r²SCAN+rVV10 predicts that a freestanding sheet of monoclinic tungsten(VI) dichloride dioxide (WO2Cl2) (No. 9) (1 layer) has an ionization potential of 8.39 eV.
DFT (r2SCAN) predicts that the (11-20) surface of In2AlNAs2 (P3m1) (3.9 Å film) has an ionization potential of 5.60 eV.
PBEsol+D3 gives the (110) surface of full-Heusler AuBa2Sb (14.3 Å film) an ionization potential of 3.17 eV.
DFT (LDA) gives the (11-20) surface of trigonal cesium magnesium thallium chloride CsMgTlCl6 (No. 149) (9.9 Å film) an ionization potential of 6.95 eV.